Relaxed structures from a DFT study of TaI5 adsorbed on Al-terminated Al3Ta(110) precovered with 5.0 C2H5 per nm²

They can include metastable forms and reference structures, such as a clean host or a free molecule. Learned potentials proposed many of the starting structures, and made any amorphous part.

A slab (Al66C14H35I5Ta19), relaxed in rev-vdW-DF2 with the first 48 atoms held:
139
Lattice="10.8783 0 0 -2.7196 12.8247 0 0 0 30" pbc="T T F"
Al 1.36 2.138 6
Al 4.079 2.138 6
Al 6.799 2.138 6
Al 9.518 2.138 6
Al -1.36 6.412 6
Al 1.36 6.412 6
Al 4.079 6.412 6
Al 6.799 6.412 6
Al -1.36 10.687 6
Al 1.36 10.687 6
Al 4.079 10.687 6
Al 6.799 10.687 6
Al 0 0 7.36
Ta 2.72 0 7.36
Al 5.439 0 7.36
Ta 8.159 0 7.36
Ta 0 4.275 7.36
Al 2.72 4.275 7.36
Ta 5.439 4.275 7.36
Al 8.159 4.275 7.36
Al 0 8.55 7.36
Ta 2.72 8.55 7.36
Al 5.439 8.55 7.36
Ta 8.159 8.55 7.36
Al 1.36 2.138 8.72
Al 4.079 2.138 8.72
Al 6.799 2.138 8.72
Al 9.518 2.138 8.72
Al -1.36 6.412 8.72
Al 1.36 6.412 8.72
Al 4.079 6.412 8.72
Al 6.799 6.412 8.72
Al -1.36 10.687 8.72
Al 1.36 10.687 8.72
Al 4.079 10.687 8.72
Al 6.799 10.687 8.72
Ta 0 0 10.079
Al 2.72 0 10.079
Ta 5.439 0 10.079
Al 8.159 0 10.079
Al 0 4.275 10.079
Ta 2.72 4.275 10.079
Al 5.439 4.275 10.079
Ta 8.159 4.275 10.079
Ta 0 8.55 10.079
Al 2.72 8.55 10.079
Ta 5.439 8.55 10.079
Al 8.159 8.55 10.079
Al 9.501 2.134 11.341
Al -1.357 6.41 11.361
Al 4.089 6.408 11.369
Al -1.339 10.686 11.366
Al 4.09 10.695 11.365
Al 1.328 2.122 11.475
Al 4.056 2.139 11.465
Al 6.79 2.148 11.477
Al 1.369 6.405 11.495
Al 6.799 6.418 11.483
Al 1.378 10.701 11.501
Al 6.808 10.682 11.484
Ta 8.153 0.005 12.732
Ta -0.053 4.261 12.746
Ta 5.402 4.285 12.728
Ta 8.224 8.547 12.742
Ta 2.786 8.557 12.741
Ta -0.027 12.817 12.726
Al 8.138 12.778 12.949
Al 5.419 0.074 13.049
Al 8.103 4.315 12.966
Al 5.515 8.543 13.023
Al 0.08 8.565 13.014
Al 2.669 4.212 13.059
Al 9.475 2.13 13.924
Al -1.334 6.417 13.944
Al 4.098 6.39 13.948
Al -1.321 10.701 13.957
Al 4.105 10.703 13.951
Al 1.28 2.071 14.286
Al 4.036 2.112 14.298
Al 6.786 2.249 14.297
Al 1.381 6.446 14.343
Al 6.815 6.407 14.328
Al 6.836 10.646 14.339
Al 1.397 10.7 14.351
H 10.486 1.018 16.004
C 0.546 1.593 16.144
C 7.369 2.396 16.242
C 3.968 2.236 16.33
H 8.3 2.995 16.292
C 6.874 6.405 16.349
H 8.29 0.42 16.438
C 1.35 6.595 16.354
C 6.818 10.586 16.36
C 1.372 10.887 16.364
H 3.006 4.192 16.509
H 4.768 4.264 16.509
H 2.861 8.167 16.544
H 1.249 0.847 16.559
H 0.472 7.227 16.59
H 5.132 9.208 16.639
H 1.609 11.948 16.567
H 3.112 1.647 16.69
H 4.862 1.716 16.71
H -0.308 3.543 16.678
H 6.545 5.408 16.687
H 6.091 7.12 16.664
H 8.59 7.745 16.659
H 7.594 9.859 16.66
H 4.68 10.926 16.73
H -0.795 11.117 16.657
H 7.155 11.567 16.742
H 6.615 3.018 16.754
H 1.121 5.601 16.774
H 8.978 5.998 16.819
H 2.195 10.292 16.793
C 3.91 3.667 16.859
H 3.483 6.535 16.86
H -0.212 9.448 16.866
H 6.621 0.484 17.01
C 7.56 1.06 16.96
C 8.198 6.765 16.979
C 2.605 7.192 16.991
C 5.474 10.199 16.983
C 0.049 10.507 17.036
C 0.304 2.741 17.128
H 1.246 3.203 17.454
H 7.916 1.192 17.997
H -0.224 2.399 18.034
H 3.909 3.708 17.963
H 8.104 6.846 18.1
H 2.486 7.348 18.078
H 5.522 10.155 18.086
H 0.074 10.658 18.129
I 7.947 4.093 19.746
I 5.483 6.911 19.837
I -0.1 6.551 19.978
I 8.303 9.383 20.048
Ta 8.117 6.709 20.454
I 8.015 6.56 23.061

A slab (Al66C14H35I5Ta19, net moment 0.1 μB), relaxed in rev-vdW-DF2 with the first 48 atoms held:
139
Lattice="10.8783 0 0 -2.7196 12.8247 0 0 0 30" pbc="T T F"
Al 1.36 2.138 6
Al 4.079 2.138 6
Al 6.799 2.138 6
Al 9.518 2.138 6
Al -1.36 6.412 6
Al 1.36 6.412 6
Al 4.079 6.412 6
Al 6.799 6.412 6
Al -1.36 10.687 6
Al 1.36 10.687 6
Al 4.079 10.687 6
Al 6.799 10.687 6
Al 0 0 7.36
Ta 2.72 0 7.36
Al 5.439 0 7.36
Ta 8.159 0 7.36
Ta 0 4.275 7.36
Al 2.72 4.275 7.36
Ta 5.439 4.275 7.36
Al 8.159 4.275 7.36
Al 0 8.55 7.36
Ta 2.72 8.55 7.36
Al 5.439 8.55 7.36
Ta 8.159 8.55 7.36
Al 1.36 2.138 8.72
Al 4.079 2.138 8.72
Al 6.799 2.138 8.72
Al 9.518 2.138 8.72
Al -1.36 6.412 8.72
Al 1.36 6.412 8.72
Al 4.079 6.412 8.72
Al 6.799 6.412 8.72
Al -1.36 10.687 8.72
Al 1.36 10.687 8.72
Al 4.079 10.687 8.72
Al 6.799 10.687 8.72
Ta 0 0 10.079
Al 2.72 0 10.079
Ta 5.439 0 10.079
Al 8.159 0 10.079
Al 0 4.275 10.079
Ta 2.72 4.275 10.079
Al 5.439 4.275 10.079
Ta 8.159 4.275 10.079
Ta 0 8.55 10.079
Al 2.72 8.55 10.079
Ta 5.439 8.55 10.079
Al 8.159 8.55 10.079
Al 6.792 6.411 11.339
Al 4.095 2.138 11.385
Al 6.81 2.128 11.382
Al 1.361 10.68 11.367
Al 6.791 10.688 11.359
Al 9.534 2.137 11.468
Al 1.385 2.155 11.479
Al 1.342 6.417 11.471
Al 4.078 6.42 11.476
Al 9.5 6.403 11.476
Al -1.365 10.688 11.498
Al 4.073 10.685 11.484
Ta 0.004 4.282 12.727
Ta 5.463 4.261 12.744
Ta 8.102 8.544 12.745
Ta 2.684 8.556 12.716
Ta 0.051 12.822 12.73
Ta 5.455 12.819 12.745
Al 8.183 4.237 12.927
Al 0.035 0.076 13.028
Al -0.053 8.492 13.033
Al 5.383 8.582 12.955
Al 2.759 12.766 13.009
Al 2.718 4.34 13.083
Al 6.777 6.41 13.921
Al 4.115 2.123 14.009
Al 6.803 2.098 14.023
Al 1.369 10.658 13.953
Al 6.807 10.706 13.952
Al 1.423 2.111 14.289
Al 9.531 2.23 14.279
Al 9.465 6.305 14.313
Al 1.332 6.43 14.297
Al 4.082 6.499 14.299
Al 4.071 10.636 14.333
Al -1.352 10.73 14.346
H 7.783 5.356 16.07
C 8.72 5.941 16.185
C 4.682 6.758 16.228
H 5.62 7.346 16.189
C 1.524 2.199 16.307
C 9.082 2.277 16.261
H 0.534 4.144 16.301
C 1.192 6.811 16.307
H 0.169 8.735 16.267
H 1.931 8.86 16.303
C 4.33 10.562 16.336
H 8.271 0.259 16.392
H 8.114 2.8 16.383
C -1.399 10.944 16.358
H 6.483 10.998 16.418
H -2.259 11.612 16.549
H 0.114 12.51 16.525
H 2.485 1.774 16.635
H 2.274 4.214 16.551
H 5.59 4.791 16.573
H 7.906 7.939 16.578
H 6.079 9.279 16.623
H 0.745 1.537 16.717
H 9.411 5.221 16.659
H 0.353 6.241 16.727
H 2.1 6.37 16.746
H 3.954 7.437 16.706
C 1.08 8.277 16.686
H 3.639 9.806 16.742
H 3.958 11.54 16.695
H 9.982 0.368 16.828
H 9.819 2.917 16.766
C 1.374 3.631 16.795
H -1.663 9.977 16.817
C 9.016 0.893 16.895
I 5.386 1.49 16.938
C 5.741 10.3 16.855
H 0.739 10.896 16.879
C -0.144 11.548 16.991
C 4.911 5.505 17.071
C 8.467 7.143 17.098
H 3.977 4.958 17.266
H -1.47 7.592 17.443
H 1.043 8.425 17.781
H 1.217 3.712 17.886
H 5.831 10.431 17.949
H 8.747 0.934 17.966
H 7.888 6.864 17.995
H 5.352 5.75 18.053
H -0.27 11.729 18.074
I 7.464 3.546 19.415
Ta 5.635 1.656 19.784
I 3.549 11.912 19.773
I 3.056 2.218 19.88
I 5.893 1.812 22.455

A slab (Al66C14H35I5Ta19), relaxed in rev-vdW-DF2 with the first 48 atoms held:
139
Lattice="10.8783 0 0 -2.7196 12.8247 0 0 0 30" pbc="T T F"
Al 1.36 2.138 6
Al 4.079 2.138 6
Al 6.799 2.138 6
Al 9.518 2.138 6
Al -1.36 6.412 6
Al 1.36 6.412 6
Al 4.079 6.412 6
Al 6.799 6.412 6
Al -1.36 10.687 6
Al 1.36 10.687 6
Al 4.079 10.687 6
Al 6.799 10.687 6
Al 0 0 7.36
Ta 2.72 0 7.36
Al 5.439 0 7.36
Ta 8.159 0 7.36
Ta 0 4.275 7.36
Al 2.72 4.275 7.36
Ta 5.439 4.275 7.36
Al 8.159 4.275 7.36
Al 0 8.55 7.36
Ta 2.72 8.55 7.36
Al 5.439 8.55 7.36
Ta 8.159 8.55 7.36
Al 1.36 2.138 8.72
Al 4.079 2.138 8.72
Al 6.799 2.138 8.72
Al 9.518 2.138 8.72
Al -1.36 6.412 8.72
Al 1.36 6.412 8.72
Al 4.079 6.412 8.72
Al 6.799 6.412 8.72
Al -1.36 10.687 8.72
Al 1.36 10.687 8.72
Al 4.079 10.687 8.72
Al 6.799 10.687 8.72
Ta 0 0 10.079
Al 2.72 0 10.079
Ta 5.439 0 10.079
Al 8.159 0 10.079
Al 0 4.275 10.079
Ta 2.72 4.275 10.079
Al 5.439 4.275 10.079
Ta 8.159 4.275 10.079
Ta 0 8.55 10.079
Al 2.72 8.55 10.079
Ta 5.439 8.55 10.079
Al 8.159 8.55 10.079
Al 9.501 2.134 11.338
Al -1.357 6.411 11.362
Al 4.089 6.407 11.371
Al -1.338 10.685 11.365
Al 4.09 10.695 11.364
Al 1.328 2.123 11.471
Al 4.055 2.139 11.461
Al 6.789 2.147 11.476
Al 1.369 6.407 11.494
Al 6.799 6.417 11.492
Al 1.379 10.702 11.502
Al 6.807 10.68 11.484
Ta 8.155 0.004 12.729
Ta -0.054 4.265 12.744
Ta 5.399 4.28 12.729
Ta 8.226 8.547 12.744
Ta 2.787 8.559 12.741
Ta -0.027 12.82 12.726
Al 8.137 12.774 12.946
Al 5.419 0.076 13.049
Al 8.102 4.319 12.965
Al 5.517 8.539 13.029
Al 0.081 8.566 13.015
Al 2.666 4.217 13.061
Al 9.476 2.13 13.92
Al 4.108 10.702 13.949
Al -1.336 6.421 13.952
Al 4.102 6.39 13.951
Al -1.318 10.702 13.954
Al 1.281 2.064 14.268
Al 4.035 2.122 14.297
Al 6.783 2.253 14.293
Al 1.38 6.446 14.34
Al 6.839 10.642 14.341
Al 6.815 6.405 14.357
Al 1.399 10.704 14.355
H 10.455 1.026 15.993
C 0.511 1.613 16.119
H 8.224 0.284 16.243
C 7.386 2.305 16.235
C 3.955 2.246 16.335
H 8.325 2.89 16.304
C 1.354 6.638 16.349
C 6.978 6.296 16.366
C 6.848 10.552 16.364
C 1.376 10.94 16.365
H 3.032 4.228 16.483
H 2.856 8.226 16.475
H 1.646 11.998 16.538
H 1.214 0.885 16.566
H -0.353 3.577 16.58
H 4.806 4.25 16.579
H 6.678 5.272 16.648
H 0.476 7.27 16.579
H 5.223 9.1 16.627
H 7.654 9.847 16.636
H -0.783 11.241 16.639
H 3.081 1.672 16.677
H 4.836 1.713 16.728
H 9.12 5.922 16.656
H 8.675 7.645 16.717
H 6.651 2.903 16.8
C 3.909 3.67 16.849
H 1.14 5.654 16.799
H 3.497 6.61 16.823
H 6.199 6.963 16.779
H 2.181 10.332 16.813
H 4.7 10.794 16.755
H 7.15 11.537 16.761
C 7.573 0.923 16.862
H -0.247 9.567 16.92
H 6.613 0.389 16.96
C 8.336 6.63 16.987
C 2.614 7.262 16.952
C 5.526 10.097 16.989
C 0.041 10.624 17.048
C 0.262 2.794 17.058
H 1.204 3.272 17.361
H 8.019 0.976 17.871
H -0.254 2.485 17.983
H 3.846 3.703 17.968
H 2.514 7.44 18.037
H 8.317 6.572 18.09
H 5.582 10.038 18.091
H 0.07 10.826 18.133
I 2.745 1.469 19.924
I 5.051 6.207 19.937
I 6.281 2.689 20.017
I 1.494 5.017 20.101
Ta 3.89 3.844 20.558
I 3.915 3.805 23.167

A slab (Al66C14H35I5Ta19), relaxed in rev-vdW-DF2 with the first 48 atoms held:
139
Lattice="10.8783 0 0 -2.7196 12.8247 0 0 0 30" pbc="T T F"
Al 1.36 2.138 6
Al 4.079 2.138 6
Al 6.799 2.138 6
Al 9.518 2.138 6
Al -1.36 6.412 6
Al 1.36 6.412 6
Al 4.079 6.412 6
Al 6.799 6.412 6
Al -1.36 10.687 6
Al 1.36 10.687 6
Al 4.079 10.687 6
Al 6.799 10.687 6
Al 0 0 7.36
Ta 2.72 0 7.36
Al 5.439 0 7.36
Ta 8.159 0 7.36
Ta 0 4.275 7.36
Al 2.72 4.275 7.36
Ta 5.439 4.275 7.36
Al 8.159 4.275 7.36
Al 0 8.55 7.36
Ta 2.72 8.55 7.36
Al 5.439 8.55 7.36
Ta 8.159 8.55 7.36
Al 1.36 2.138 8.72
Al 4.079 2.138 8.72
Al 6.799 2.138 8.72
Al 9.518 2.138 8.72
Al -1.36 6.412 8.72
Al 1.36 6.412 8.72
Al 4.079 6.412 8.72
Al 6.799 6.412 8.72
Al -1.36 10.687 8.72
Al 1.36 10.687 8.72
Al 4.079 10.687 8.72
Al 6.799 10.687 8.72
Ta 0 0 10.079
Al 2.72 0 10.079
Ta 5.439 0 10.079
Al 8.159 0 10.079
Al 0 4.275 10.079
Ta 2.72 4.275 10.079
Al 5.439 4.275 10.079
Ta 8.159 4.275 10.079
Ta 0 8.55 10.079
Al 2.72 8.55 10.079
Ta 5.439 8.55 10.079
Al 8.159 8.55 10.079
Al 9.501 2.134 11.339
Al -1.356 6.41 11.363
Al 4.089 6.407 11.371
Al -1.338 10.685 11.364
Al 4.09 10.694 11.365
Al 1.329 2.123 11.468
Al 4.056 2.14 11.462
Al 6.79 2.148 11.475
Al 1.369 6.405 11.498
Al 6.799 6.418 11.491
Al 1.379 10.701 11.502
Al 6.807 10.68 11.483
Ta 8.153 0.004 12.73
Ta -0.053 4.26 12.749
Ta 5.402 4.284 12.725
Ta 8.227 8.546 12.742
Ta 2.787 8.558 12.743
Ta -0.027 12.818 12.724
Al 8.136 12.775 12.95
Al 5.419 0.072 13.047
Al 8.103 4.324 12.964
Al 5.517 8.539 13.025
Al 0.082 8.566 13.017
Al 2.669 4.219 13.059
Al 9.47 2.133 13.916
Al -1.329 6.42 13.953
Al 4.107 6.39 13.952
Al -1.321 10.701 13.954
Al 4.104 10.702 13.951
Al 1.28 2.056 14.269
Al 4.038 2.118 14.285
Al 6.785 2.256 14.287
Al 6.836 10.638 14.334
Al 6.817 6.411 14.362
Al 1.389 6.454 14.357
Al 1.397 10.702 14.357
H 10.537 1.004 16.067
C 0.611 1.564 16.153
C 7.365 2.328 16.237
C 3.981 2.284 16.311
H 8.329 2.869 16.326
H 8.224 0.323 16.376
H 3.094 4.282 16.417
C 7.011 6.34 16.373
C 1.377 6.62 16.37
C 6.835 10.552 16.354
C 1.337 10.925 16.368
H 4.855 4.282 16.476
H 2.878 8.202 16.55
H 1.6 11.984 16.549
H 1.336 0.832 16.552
H 9.146 5.883 16.599
H 0.504 7.256 16.61
H 8.772 7.625 16.644
H 7.619 9.827 16.635
H -0.831 11.204 16.597
H 3.113 1.726 16.689
H 4.859 1.748 16.705
H -0.288 3.489 16.718
H 6.675 5.339 16.692
H 5.176 9.149 16.656
H 4.691 10.858 16.732
H 7.167 11.532 16.739
H 6.519 0.393 16.831
H 6.641 2.966 16.77
C 3.963 3.727 16.808
H 1.152 5.631 16.803
H 3.522 6.575 16.84
H 6.276 7.055 16.787
H 2.138 10.319 16.825
C 7.471 0.948 16.885
C 8.402 6.628 16.944
H -0.28 9.539 16.904
C 2.639 7.222 16.992
C 5.501 10.149 16.988
C -0.007 10.601 17.027
C 0.448 2.749 17.08
H 1.391 3.274 17.274
H 7.754 1.01 17.95
H 3.921 3.789 17.911
H 8.426 6.588 18.047
H 0.054 2.414 18.078
H 2.538 7.364 18.083
H 5.554 10.124 18.091
H -0.007 10.816 18.11
I 7.449 12.762 19.719
I 2.68 1.488 19.949
I 8.57 3.357 19.945
I 1.118 4.905 20.126
Ta 0.172 2.39 20.474
I 0.096 2.194 23.077
